Simulation summary

DD-RSH-CAM + a hydrogenic model with r2SCAN's band mass predicts that interstitial N in α-SnO [P4/nmm] (remark: an unsure finite-size correction; a lower state may be missing; the host's gap may be too wide; this method missed its lab check) has a charge-state transition level (0/−1) under the CBM of 0.45 eV. HSE06 predicts that Ca on Ga's site next to Li on Ga's site in beta-Ga2O3 [C2/m] (charge 0, spin 1/2, on the Ga site with 4 O at a mean 1.84 Å and the Ga site with 6 O at a mean 2.00 Å, about C1 symmetry, nucleus: Ca with 6 O at 2.15 to 2.44 Å, part of the defect, 2.43 Å from the atom with the most spin) (remark: the isotropic part lacks core polarization) has a ⁴³Ca Fermi-contact hyperfine constant of 0.96 MHz and an anisotropic ⁴³Ca hyperfine constant b (A∥ = a + 2b) of -0.24 MHz. PBEsol predicts that the band of the antisymmetric deformation of CH3 bonded to C (2 modes per cell) at the reacting site before the step O-H* + O-ZnEt* → (O)2Zn* + C2H6 (earlier: ZnEt2 binds at O-H and loses Et as C2H6) on a-InGaZnO₄ (6.9 OH/nm²) (supercell cross-section 1.2 nm²) (remark: not checked against measurements; one small patch, and a learned potential made the glass; rough, from few k-points) has an integrated IR absorption intensity per cell, summed over both in-plane polarisations of 8.0 km/mol. r2SCAN+rVV10 gives the band of the O-H stretch of weakly hydrogen-bonded OH bonded to Si (the higher in wavenumber of 2 such; 3 modes per cell) at the reacting site before the step O-H* + SiMe3Cl → O-SiMe2Cl* + CH4 on SiO₂(101) (α-cristobalite, 4.9 single silanols/nm²) (supercell cross-section 1.6 nm²) (remark: not checked against measurements) an absolute IR intensity A per cell (E-field perpendicular to the surface) of 13 km/mol.